First-principles data

| Compound | Space group | System | Functional | Remark | Result | expt. |
|---|---|---|---|---|---|---|
| Hf2CSe MAX phase | - | +0.8% (0001) biaxial strain | PBEsol | - | DOS within ~0.2 eV of EF 0.171 states/eV per atom; energy difference ΔE with respect to the unstrained lattice 1.861 meV/atom; average in-plane stress (tensile positive) 2.570 GPa | - |
| ε1-copper germanide | Pmmn | - | PBEsol | - | atomic volume 12.3 Å³ per atom | - |
| LaAg5S4 | C2/m | - | PET-OMAD-S (machine-learned potential) | - | VRH shear modulus G 11.89 GPa; Hill-averaged Young's modulus 33.47 GPa; ν_VRH 0.407; longitudinal wave velocity of the polycrystalline aggregate 3.456 km s⁻¹; isotropic aggregate VS 1.366 km s⁻¹; Debye temperature (elastic) 167.0 K | - |
| ordered In0.4Ga0.6P | Imm2 | (100) plane strained biaxially by +1.6%, remaining dimensions unchanged | r2SCAN | - | hole effective mass mh* harmonically averaged over directions 0.223 m_e; energy difference ΔE with respect to the unstrained lattice 6.726 meV/atom; average in-plane stress (tensile positive) 2.912 GPa | - |
| TaMn4Al3 | P4/mmm | - | r2SCAN | doubtful: the cell is unstable against strain in DFT | elastic tensor component C11 -70.06 GPa; elastic tensor component C12 -126.8 GPa; elastic tensor component C13 53.78 GPa; elastic tensor component C33 245.9 GPa; elastic tensor component C44 105.0 GPa | - |
| Sr2LaFe3O9 | P-3m1 | +1% (0001) biaxial strain | PBEsol | - | atomic volume 11.1 Å³ per atom | - |
| rock-salt mercuric selenide | Fm-3m | I4/mmm starting geometry | OFR2 | - | calculated energy gap 0.00 eV | HgSe (F-43m): band gap = 0.0 eV (zero-gap material) |
| TiCrP | P-62m | +0.8% biaxial strain in the (0001) plane | PBEsol | - | DOS within ~0.2 eV of EF 0.532 states/eV per atom; energy difference ΔE with respect to the unstrained lattice 2.032 meV/atom; average in-plane stress (tensile positive) 3.370 GPa | - |